| Formula | Symmetry | Case | Functional | Result |
|---|---|---|---|---|
| orthorhombic Ge8Mn2Nb9 | Pnma | - | r2SCAN meta-GGA | bulk elastic modulus 159 GPa |
| NdNiGe2 | Cmcm | - | r2SCAN meta-GGA | average volume per atom 18.5 A^3/atom |
| tetragonal AgAlCd2O4 | I-42m | neutral O monovacancy (V_O), O-rich | r2SCAN meta-GGA | ΔE_f 3.33 eV |
| orthorhombic O4VZn2 | Imma | - | r2SCAN+U | bulk elastic modulus 182 GPa |